First-principles data

PBE predicts that Li2InAlS4 [I-4] has a conduction-band effective mass of 0.37 m0. rSCAN gives AlGaIn2O6 [P-6m2] a conduction-band effective mass of 0.26 m0.